{"compound": "aluminum antimonide", "space_group": "F-43m", "system": "Cd_Al at the Sb core of the 30° Shockley partial dislocation, Burgers vector 1/6⟨112⟩, line along ⟨110⟩, glide plane (111), core structure: glide set, with its core atoms paired along the line, one defect per 17.5 Å of line", "method": "DFT (r2SCAN)", "nearest-neighbor distance of Cd in bulk, q = -1 [Å]": 2.77, "Löwdin charge of Cd in the bulk, charge state -1 [e]": 1.20}
{"compound": "pristine rhodium (111) substrate", "system": "C atom (in C6H18HfN3; bonded to 3 H and N; C-N 1.45 Å) of the adsorbed product of the step Hf(NMe2)4 → Hf(NMe2)3* + NMe2*, adsorbed at an areal density of 1.01/nm²", "method": "r²SCAN ΔSCF on r²SCAN+rVV10 geometries", "remark": "not checked against measurements; the product may have lower forms; the hole is probably overscreened in this small cell", "core-level C 1s binding-energy shift (relative to C bonded to 3 H and N in gaseous Hf(NMe2)4, a mean over 8 such atoms, after adding the adsorbate-free surface's work function) [eV]": -0.14, "final-state (screening) part of the C 1s shift (relative to C bonded to 3 H and N in gaseous Hf(NMe2)4, a mean over 8 such atoms, after adding the adsorbate-free surface's work function) [eV]": -1.70}
{"compound": "Zr at the Mo(110)/β-Si3N4(0001) coincidence interface", "system": "one solute atom per 1.05 nm², with Si3N4 strained 3.6% and 1.5% to fit a 15:2 surface-cell match at 19.5° rotation", "method": "DFT-PBEsol", "remark": "not checked against measurements; an idealized interface, with no sites tried inside the Si3N4", "E_seg at the most favorable segregation site, relative to a substitutional site in bulk Mo (negative if bound) [eV]": -1.57}
{"compound": "gaseous Ir(CO)(NO)", "system": "name: carbonyl(nitrosyl)iridium", "method": "binary-encounter-Bethe (BEB) theory on G0W0 levels//ωB97X-D3(BJ)", "remark": "not checked against measurements", "Maxwellian-averaged ionization rate coefficient at an electron temperature of 2 eV [m³/s]": 6.1e-16, "Maxwellian-averaged ionization rate coefficient at an electron temperature of 3 eV [m³/s]": 4e-15, "Maxwellian-averaged ionization rate coefficient at an electron temperature of 5 eV [m³/s]": 2.1e-14, "Maxwellian-averaged ionization rate coefficient at an electron temperature of 10 eV [m³/s]": 9.7e-14}
{"compound": "unsupported (-111) nanosheet comprising 6 cationic layers of m-Hf0.5Zr0.5O2 (P21/c)", "system": "Hf and Zr in alternate planes, with 2 H2O taken up on each face, doped with 1 Ti for Hf per 44 Å² cell, dopants in the middle layers", "method": "LDA on r²SCAN+rVV10 geometries", "remark": "not checked against measurements; sensitive to the arrangement of H; its sign can depend on which middle layer the dopants took", "vacuum-level step of the doped film minus that of the undoped film (each as the originally higher-level face minus the other) [eV]": 0.11}
{"compound": "amorphous Al2O3 film on amorphous InGaZn4O7", "system": "added In atom (bonded to 4 O at 2.01 to 2.09 Å; 0.9 Å into the amorphous Al2O3 from the interface) at In on Al's site (charge 0; 0.9 Å into the amorphous Al2O3 from the interface) in a stack", "method": "hybrid DFT (HSE06)", "remark": "one small model of the interface", "IAO-derived net atomic charge q(In) in the ground state [e]": 1.27}
{"compound": "a free-standing (011) film of 8 cation layers cut from polar orthorhombic (Pca21) ZrO2", "system": "polar axis c, with 2 H2O taken up on each face and 1 × (H⁺ taken off on the positive face and H⁺ added on the negative face) per 38 Å² cell", "method": "one-shot HSE06 on r²SCAN+rVV10 orbitals and geometries", "remark": "not checked against measurements; the bare film is only metastable; sensitive to the arrangement of H", "ionisation potential shift relative to the clean slab (measured from the bulk valence band maximum, averaged over the two faces) [eV]": 0.55}
{"compound": "monoclinic hafnium oxide", "system": "(N_O + Li_i) complex, charge +1, spin 1/2, on the O site with 3 Hf at a mean 2.08 Å, about C1 symmetry, nucleus: Hf with 6 O at 2.07 to 2.23 Å, 1 N at 2.15 Å and 1 Li at 2.46 Å, 2.15 Å from the atom with the most spin", "method": "hybrid DFT (HSE06)", "remark": "this charge is never the stable one; the isotropic part lacks core polarization", "A_iso(¹⁷⁷Hf) [MHz]": -16.5, "¹⁷⁷Hf anisotropic hyperfine parameter b (A∥ = a + 2b) [MHz]": -0.85}
{"compound": "non-crystalline In–Ga–Zn oxide with [In]:[Ga]:[Zn] = 2:3:1", "system": "Zn atom (bonded to 4 O at 1.90 to 2.19 Å), quenched structure 6, no defects", "method": "r²SCAN with semicore states", "remark": "such values missed their lab check; a learned potential made the glass", "zinc-67 quadrupolar coupling C_Q [MHz]": 30.6}
{"compound": "clean Ge(100)-p(2×2) with buckled dimers", "system": "band of the rock of CH3 bonded to C (mixed with the rock of CH3 bonded to N; C-C stretch of CH3 bonded to C; the highest in wavenumber of 3 such; 5 modes per cell) at the reacting site after the step Hf(NEtMe)4 → Hf(NEtMe)3* + NEtMe*, in-plane cell area of 1.3 nm²", "method": "DFT-PBEsol", "remark": "not checked against measurements; another conformer than in r2SCAN+rVV10; the product may have lower forms", "IR intensity per cell with the field normal to the surface [km/mol]": 2.6}
{"compound": "thermal ALD recipe for RhAl on RhAl(110) (Al/Rh termination, pulse 1: Rh(acac)3, pulse 2: AlH(CH3)2)", "system": "doses: 10 Pa for 2 s then 100 Pa for 10 s, with 5 s purges, acac: acetylacetonate", "method": "a mean-field microkinetic model on optB88-vdW//rev-vdW-DF2 (worse than guessing on published processes)", "remark": "this model missed its lab check; the model has no sink for the precursor's carbon, so any that stays limits growth; the cycles deposit an excess of the co-reactant's metal, with solid C favoured; the co-reactant alone keeps depositing its own metal; not yet steady", "net Al deposition per ALD cycle at 300 °C [atoms/nm²]": 5.1, "net Al deposition per ALD cycle at 400 °C [atoms/nm²]": 31}
{"compound": "bare NiSi (010) substrate (Pnma axes, b < a, c)", "system": "C atom (bonded to 3 H and C; one of 4 alike) of intact adsorbed Zr(NEtMe)4, adsorbed at an areal density of 0.44/nm²", "method": "r²SCAN ΔSCF on r²SCAN+rVV10 geometries", "remark": "not checked against measurements; the thin slab distorts; the surface is metastable, as it has a lower form; partly dissociated, with a bond stretched by over 18%", "core-level C 1s binding-energy shift (relative to C bonded to 3 H and C in gaseous Zr(NEtMe)4, after adding the adsorbate-free surface's work function) [eV]": -0.73, "initial-state part of the C 1s shift (relative to C bonded to 3 H and C in gaseous Zr(NEtMe)4, after adding the adsorbate-free surface's work function) [eV]": 1.30, "final-state (screening) part of the C 1s shift (relative to C bonded to 3 H and C in gaseous Zr(NEtMe)4, after adding the adsorbate-free surface's work function) [eV]": -2.03}